formula	case	functional	remark	thermochemical onset at 0 K [eV]
gas-phase dipolar dissociation e⁻ + NiCl → Ni⁺ + Cl⁻ + e⁻	-	B2GP-PLYP-D3(BJ)//ωB97X-D3(BJ)	not checked against measurements; the double hybrid and the other functionals disagree; spin-contaminated; an electronic state is unsure	6.96
gas-phase dissociative ionization e⁻ + AcOEt → CH3CHOC(O)CH3⁺ + H + 2 e⁻	parent molecule: ethyl acetate	B2GP-PLYP-D3(BJ)//ωB97X-D3(BJ)	this method's mean absolute error is over its lab check's limit	10.64
the gas-phase ion-pair formation e⁻ + RuCpMe(CO)2 → RuMe(CO)2⁺ + Cp⁻ + e⁻	-	ωB97M-V//ωB97X-D3(BJ)	not checked against measurements	9.54
the gas-phase ion-pair formation e⁻ + Mo(CO)(PMe3) → Mo(PMe3)⁻ + CO⁺ + e⁻	-	ωB97M-V//ωB97X-D3(BJ)	not checked against measurements	15.42
gas-phase ion-pair formation e⁻ + n-C3F7OCH3 → CH3OCF2CFCF3⁺ (rearranged) + F⁻ + e⁻	parent molecule: heptafluoropropyl methyl ether	PBE0-D3(BJ)//ωB97X-D3(BJ)	not checked against measurements	9.23
formation of the WSCl2⁺/Cl⁻ ion pair in electron collisions with free WSCl3 molecules	-	CCSD(T)//ωB97X-D3(BJ)	not checked against measurements; some of this molecule's thresholds have a large triples correction	8.49
the gas-phase dissociative ionization e⁻ + Co(OAc) → Co⁺ + OAc + 2 e⁻	-	B2GP-PLYP-D3(BJ)//ωB97X-D3(BJ)	not checked against measurements; spin-contaminated; an electronic state is unsure	10.71
gas-phase ion-pair formation e⁻ + Al(vinyl)Cl → Al(vinyl)⁺ + Cl⁻ + e⁻	-	CCSD(T)//ωB97X-D3(BJ)	not checked against measurements	7.91
gas-phase dissociative ionization e⁻ + SbMe2 → SbMe + CH3⁺ + 2 e⁻	-	PBE0-D3(BJ)//ωB97X-D3(BJ)	not checked against measurements	12.25
the gas-phase dissociative electron attachment e⁻ + Pd(allyl)(NH2) → Pd(NH2) + allyl⁻	-	ωB97M-V//ωB97X-D3(BJ)	not checked against measurements; unsure, as CCSD(T) disagrees	2.02
the gas-phase dissociative ionization e⁻ + TiCl3(OSiH3) → TiCl3 + SiH3O⁺ (rearranged) + 2 e⁻	-	CCSD(T)//ωB97X-D3(BJ)	not checked against measurements; some of this molecule's thresholds have a large triples correction	11.13
gas-phase dissociative electron attachment e⁻ + GaH2(OtBu) → GaH(OtBu) + H⁻	-	r2SCAN-D4//ωB97X-D3(BJ)	not checked against measurements	2.52
the gas-phase dissociative ionization e⁻ + MoO(acac)2 → Mo(acac)2 + O⁺ + 2 e⁻	acac: acetylacetonato	B2GP-PLYP-D3(BJ)//ωB97X-D3(BJ)	not checked against measurements	19.90
TeO⁺ + Br + 2e⁻ channel in electron ionization of gaseous TeOBr	-	CCSD(T)//ωB97X-D3(BJ)	not checked against measurements	11.15
the gas-phase dissociative ionization e⁻ + FCN → CN + F⁺ + 2 e⁻	parent molecule: cyanogen fluoride	B2GP-PLYP-D3(BJ)//ωB97X-D3(BJ)	this method's mean absolute error is over its lab check's limit	22.72
gas-phase dissociative ionization e⁻ + InMe2(SiH3) → InMe(SiH3)⁺ + CH3 + 2 e⁻	-	PBE0-D3(BJ)//ωB97X-D3(BJ)	not checked against measurements	8.48
the gas-phase dissociative electron attachment e⁻ + CoBr → Co + Br⁻	-	ωB97M-V//ωB97X-D3(BJ)	not checked against measurements; the double hybrid and the other functionals disagree	0.34
gas-phase dissociative electron attachment e⁻ + dmae → (CH3)2NCH2CHO + H⁻	parent molecule: 2-dimethylaminoethoxyl radical	ωB97M-V//ωB97X-D3(BJ)	not checked against measurements	0.01
gas-phase dissociative ionization e⁻ + HfF3(NMe2) → HfF3 + NMe2⁺ + 2 e⁻	-	r2SCAN-D4//ωB97X-D3(BJ)	not checked against measurements; a ground state's spin is unsure; the ion is taken intact, though it has a lower isomer	12.52
gas-phase negative ion formation via e⁻ + SeHI → SeH + I⁻	-	CCSD(T)//ωB97X-D3(BJ)	not checked against measurements	-1.28
the gas-phase dissociative electron attachment e⁻ + Pt(MeCp)Me2 → Pt(MeCp)Me + CH3⁻	-	r2SCAN-D4//ωB97X-D3(BJ)	not checked against measurements; a ground state's spin is unsure	2.59
gas-phase dissociative electron attachment e⁻ + SeCl(OiPr) → Se(OiPr) + Cl⁻	-	B2GP-PLYP-D3(BJ)//ωB97X-D3(BJ)	not checked against measurements	-0.96
gas-phase dissociative ionization e⁻ + ZnCl(dmp) → ZnCl + dmp⁺ (rearranged) + 2 e⁻	dmp: 3-dimethylaminopropyl	r2SCAN-D4//ωB97X-D3(BJ)	not checked against measurements	8.52
the gas-phase dissociative ionization e⁻ + SnMe2Et → SnMe2 + C2H5⁺ + 2 e⁻	-	B2GP-PLYP-D3(BJ)//ωB97X-D3(BJ)	not checked against measurements	9.51